Calculated properties

| Crystal | System | Method | Remark | Quadrupole coupling C_Q of ¹⁷O [MHz] | Field-gradient asymmetry η |
|---|---|---|---|---|---|
| amorphous Ga-Zn oxide (Ga:Zn = 2:1) | O atom (bonded to 3 Ga; 3.61 Å from the defect) at an O vacancy (charge +2; the missing O was bonded to 2 Ga and 1 Zn; nearest metals Zn at 2.2 Å, Ga at 2.7 Å, Ga at 3.3 Å, Ga at 3.5 Å and Zn at 3.5 Å) | r2SCAN meta-GGA | such values missed their lab check; a learned potential made the glass | 6.01 | 0.55 |